When InAl5P4Bi2 (P3m1) is calculated with PBEsol+D3(BJ), the density of electronic states g(E) within roughly 0.4 eV on either side of the Fermi level is 0.198 states/eV per atom.
When Cu6Ag2PtIr (Pm, #6) is calculated with r2SCAN+rVV10, the density of electronic states g(E) within roughly 0.4 eV on either side of the Fermi level is 0.398 states/eV per atom.
We ran optB88-vdW on CsCl-type CuY and found that its density of electronic states g(E) within roughly 0.4 eV on either side of the Fermi level is 0.727 states/eV per atom.
When Ca3EuSn8 (P-3m1) is calculated with PBEsol, the density of electronic states g(E) within roughly 0.4 eV on either side of the Fermi level is 0.532 states/eV per atom, the spin polarization ratio near the Fermi energy is 67.13 %, the Voigt–Reuss–Hill shear modulus is 17.64 GPa, the Hill-averaged Young's modulus is 46.14 GPa, the single-crystal elastic constant C11 is 79.13 GPa and the single-crystal elastic constant C12 is 35.84 GPa.
We ran r2SCAN on Mg2Ga2PN (Imma) and found that its density of electronic states g(E) within roughly 0.4 eV on either side of the Fermi level is 0.181 states/eV per atom and its highest Γ-point phonon frequency of the simulation cell is 711.0 cm^-1.
We ran r2SCAN on CdZn2Rh6Ba3 (C2/m, #12) and found that its density of electronic states g(E) within roughly 0.4 eV on either side of the Fermi level is 0.682 states/eV per atom, its highest Γ-point phonon frequency of the simulation cell is 231.5 cm^-1 and its ΔH_mix relative to BaRh2Zn (R-3m) and BaRh2Cd (R-3m) is 8.316 meV/atom.
When V2MnOs2 (I4mm) is calculated with r2SCAN, the density of electronic states g(E) within roughly 0.4 eV on either side of the Fermi level is 0.807 states/eV per atom, the highest Γ-point phonon frequency of the simulation cell is 343.9 cm^-1 and the ΔH_mix relative to V2Mn3 (I4/mmm) and V2Os3 (I4/mmm) is -55.90 meV/atom.
When WLuO4 (P2/c, #13) (at 20 GPa) is calculated with AM05, the density of electronic states g(E) within roughly 0.4 eV on either side of the Fermi level is 0.465 states/eV per atom.
We ran vdW-DF-C09 on TiZrCl4F2 (I4/mmm, #139) and found that its density of electronic states g(E) within roughly 0.4 eV on either side of the Fermi level is 0.474 states/eV per atom, its spin polarization ratio near the Fermi energy is 65.81 % and its maximum spin magnetic moment on a single atom is 1.415 Bohr magnetons.
When MgNi2Sb (Immm) is calculated with HSE06, the density of electronic states g(E) within roughly 0.4 eV on either side of the Fermi level is 0.293 states/eV per atom.
When GaAl3N2AsSb (Pmm2, #25) is calculated with r2SCAN, the density of electronic states g(E) within roughly 0.4 eV on either side of the Fermi level is 0.154 states/eV per atom and the highest Γ-point phonon frequency of the simulation cell is 773.2 cm^-1.
When Sn3InLu2O6 (C2/m, #12) (biaxial ε∥ = -1%, (010) plane) is calculated with PBEsol, the density of electronic states g(E) within roughly 0.4 eV on either side of the Fermi level is 0.132 states/eV per atom, the strain-induced change in total energy is 2.322 meV/atom and the average in-plane stress (σxx + σyy)/2 (tensile > 0) is -2.301 GPa.
We ran PBEsol on PdCoNb4Ti6 (I4/mmm, #139) (+1.5% (110) biaxial strain, out-of-plane dimension fixed) and found that its density of electronic states g(E) within roughly 0.4 eV on either side of the Fermi level is 1.309 states/eV per atom, its strain-induced change in total energy is 6.923 meV/atom and its average in-plane stress (σxx + σyy)/2 (tensile > 0) is 4.468 GPa.
When Zr6CO5 (P4/mmm) is calculated with TM, the density of electronic states g(E) within roughly 0.4 eV on either side of the Fermi level is 0.336 states/eV per atom.
We ran r2SCAN on Ga6Sb3SeS2 (C2/m, #12) and found that its density of electronic states g(E) within roughly 0.4 eV on either side of the Fermi level is 0.348 states/eV per atom and its highest Γ-point phonon frequency of the simulation cell is 182.7 cm^-1.
When rhodium aluminide (R-3m, #166) is calculated with PBEsol, the density of electronic states g(E) within roughly 0.4 eV on either side of the Fermi level is 0.352 states/eV per atom, the Voigt–Reuss–Hill shear modulus is 112.5 GPa, the Hill-averaged Young's modulus is 287.0 GPa, the single-crystal elastic constant C11 is 368.6 GPa, the single-crystal elastic constant C12 is 140.5 GPa and the single-crystal elastic constant C13 is 132.6 GPa.